Calculated properties

formula	space group	system	method	remark	result
(100)-oriented Ge2Ti3Zr surface	#107	7.4 Å film	DFT (r2SCAN)	-	mean nearest-neighbour (NN) spacing 2.661 angstrom; distance between the top and bottom atomic planes of the slab 5.932 angstrom; shortest interatomic distance 2.549 angstrom
Ni7Ti6	#166	-	DFT (PBEsol)	-	ΔHf -0.40 eV/atom
Ge3Si3VW2	#107	-	MACE-MPA-0 (machine-learned potential)	-	shear modulus (VRH average) 130.9 GPa; E_Hill 318.6 GPa; elastic stiffness coefficient c11 344.1 GPa; elastic stiffness coefficient c12 130.4 GPa; elastic stiffness coefficient c13 91.50 GPa; elastic stiffness coefficient c33 374.5 GPa
(10-10)-oriented β-Cr2N surface	#162	4.1 Å film	DFT (LDA)	doubtful: it includes the strain energy of another functional's geometry	γ_surf 3.22 J/m2
BaC2	C2/c	(010) surface, 9.4 Å film	DFT (PBEsol)	-	calculated energy gap 1.89 eV
MnTa	-	(110)-oriented film, about 13 Å thick	DFT (r2SCAN)	-	electronic density of states near the Fermi level (within about 0.2 eV) 0.623 states/eV per atom
HfIn2O5	-	(001)-oriented film, about 11 Å thick (on the ordered crystal's own axes), with Ga for the outermost In	N12-SX	-	electron affinity χ 3.87 eV
Al5TaTi4	#10	neutral antisite tantalum on the titanium sublattice (next to 8 Al and 4 Ti), 30-atom cell	DFT (LDA)	-	electronic density of states near the Fermi level (within about 0.4 eV) 0.769 states/eV per atom
AuPt2Sn4	#166	-	hybrid DFT (HSE06)	-	electronic density of states near the Fermi level (within about 0.4 eV) 0.290 states/eV per atom
Rb3K2CuAs2	R-3m	-	HISS	-	calculated energy gap 1.59 eV
SrBi2Al2O7	R32	Pb substituting for Bi, 1 in 8	DD-RSH-CAM	-	calculated energy gap between occupied and unoccupied states 3.283 eV; total spin magnetic moment of the cell 1 μB; highest spin moment of any atom 0.202 μB
Cl6GeScTl	-	(11-20)-oriented film, about 10 Å thick (on the ordered crystal's own axes), with Br for the outermost Cl	DFT (PBEsol)	-	electron affinity χ 3.68 eV
SnTe2Y3	#12	bismuth substituting for yttrium (site 2 of 2), 1 in 15	r2SCAN+SOC	-	electronic density of states near the Fermi level (within about 0.4 eV) 0.335 states/eV per atom
Cd3SSe4Zn2	#8	neutral cadmium vacancy defect (next to 3 S and 1 Se), 30-atom cell	DFT (r2SCAN)	doubtful: the moment doesn't fit the electron count, so bands are partly filled on this k-mesh	calculated largest Eg near the Fermi energy 1.286 eV; calculated energy gap between occupied and unoccupied states 0.000 eV
In4IrRh2	-	(10-11)-oriented film, about 8 Å thick (on the ordered crystal's own axes)	DFT (LDA)	-	calculated energy gap 0.00 eV
At2Pb	#166	two-dimensional (2D) nanosheet, 1 layer	HLE17	-	ionization energy 7.30 eV
stannite Cu2ZnGeSe4	I-42m	Mn substituting for Zn, 1 in 4	PBEsol+SOC	-	total spin magnetic moment of the cell 4.927 μB; highest spin moment of any atom 4.132 μB; maximum absolute m_orb over all atomic sites 0.017 μB
(100)-oriented Cs2O4U surface	#139	4.4 Å film	DFT (PBEsol)	-	calculated minimum direct band gap 1.900 eV
Ga2TeS	-	sheet	hybrid DFT (HSE06)	-	calculated largest Eg near the Fermi energy 2.113 eV; calculated energy gap between occupied and unoccupied states 2.113 eV
SiSn	#1	arsenic substituting for tin (next to 2 Si and 2 Sn), 1 in 16	optB88-vdW	-	electronic density of states near the Fermi level (within about 0.4 eV) 0.194 states/eV per atom
(110)-oriented CGe4 surface	#12	10.8 Å film	PET-OMat-S (machine-learned potential)	-	γ_surf 0.80 J/m2
CoPt	-	(001)-oriented film, about 7 Å thick, with Rh for the outermost Pt	DFT (PBEsol)	-	E_vac − EF 5.11 eV
(001)-oriented Al2IrSc surface	#63	10.5 Å film	SevenNet-0 (machine-learned potential)	-	γ_surf 1.28 J/m2
(110)-oriented BrCl4Na5 surface	#12	7.6 Å film	r2SCAN+D4	-	ionization energy 6.65 eV
(10-11)-oriented As2O6Ra surface	#162	7.0 Å film	r2SCAN+rVV10	-	calculated minimum direct band gap 3.908 eV
ScSe2Y	#160	-	hybrid DFT (HSE06)	doubtful: it includes the strain energy of another functional's geometry	ΔHf -1.88 eV/atom
4Hb-S2Ta	-	vanadium substituting for tantalum (site 1 of 2), 1 in 12	r2SCAN+D3(BJ)	-	highest spin moment of any atom 1.784 μB
La6AgAu3	Amm2	-	MACE-MPA-0 (machine-learned potential)	-	largest normal-mode wavenumber at the simulation cell's Brillouin-zone center 94.54 cm^-1; enthalpy of mixing ΔH_mix from the I4/mmm end members La3Au2 and La3Ag2 0.454 meV per atom
(100)-oriented BaBiIn3 surface	#107	4.9 Å film	hybrid DFT (HSE06)	doubtful: the cells may differ in a second way, such as a distortion that only some of them made, so their differences needn't come from the stated change	E_vac − EF 3.45 eV
(001)-oriented tetragonal F2Pd surface	-	6.9 Å film	SevenNet-l3i5 (machine-learned potential)	-	γ_surf 0.47 J/m2
Zr5Ga2C3	C2/m	Ge substituting for Ga, 1 in 6	hybrid DFT (HSE06)	-	electronic density of states near the Fermi level (within about 0.4 eV) 0.231 states/eV per atom
Mg2SSe2Zn	#36	tellurium substituting for selenium, 1 in 16	DFT (r2SCAN)	-	calculated largest Eg near the Fermi energy 3.052 eV; calculated energy gap between occupied and unoccupied states 3.052 eV